{"compound": "Ba3ZrSn2O9", "space_group": "Cmmm, #65", "method": "rigid-ion Morse (force field)", "bulk modulus B_0 [GPa]": 162}
{"compound": "ZrTaGe2Si2", "space_group": "C2", "method": "MACE-MPA-0 (machine-learned potential)", "bulk modulus B_0 [GPa]": 171}